| crystal | method | remark | adsorption energy from the free atom (negative if bound) [eV] |
|---|---|---|---|
| a single H adatom on Ir(110) | PBEsol | not checked against measurements | -3.004 |
| a single Co adatom on monolayer WSe2 under 3% of biaxial tension | HSE06+D3(BJ)//r2SCAN+rVV10 | the same calculation in r2SCAN+rVV10 missed its lab check on metal adatoms; the adatom is metastable, as it's lower once it enters or rearranges the surface | -1.035 |
| a single Pt adatom on Rh(111) | PBEsol | the same calculation in r2SCAN+rVV10 missed its lab check on metal adatoms | -5.228 |
| a single Y adatom on Cu(100) | r2SCAN+rVV10 | this method missed its lab check on metal adatoms | -4.350 |
| iridium adatom on aluminum (110) | PBEsol | the same calculation in r2SCAN+rVV10 missed its lab check on metal adatoms; the adatom is metastable, as it's lower once it enters or rearranges the surface | -9.272 |
| a single Re adatom on monolayer WS2 | rev-vdW-DF2 | the same calculation in r2SCAN+rVV10 missed its lab check on metal adatoms; the adatom is metastable, as it's lower once it enters or rearranges the surface | -1.361 |
| isolated Ni adatom on strained Ta(110) (in-plane ε_xx = ε_yy = −3%) | r2SCAN+rVV10 | this method missed its lab check on metal adatoms | -4.989 |
| adsorbed Ta monomer on Mo(110) stretched biaxially by 3% | PBEsol | the same calculation in r2SCAN+rVV10 missed its lab check on metal adatoms | -7.810 |
| isolated Ta adatom on graphene under 3% biaxial tensile strain | PBEsol | the same calculation in r2SCAN+rVV10 missed its lab check on metal adatoms; a closer site of lower spin may have been missed | -2.593 |
| a single Nb adatom on bare MgO(100) | rev-vdW-DF2 | the same calculation in r2SCAN+rVV10 missed its lab check on metal adatoms | -1.654 |
| single O adatom on clean RuAl(110) | r2SCAN+rVV10 | not checked against measurements; the slab's magnetism may be an artefact | -6.105 |
| single Bi adatom on clean InP(110) | HSE06+D3(BJ)//r2SCAN+rVV10 | the same calculation in r2SCAN+rVV10 missed its lab check on metal adatoms | -2.060 |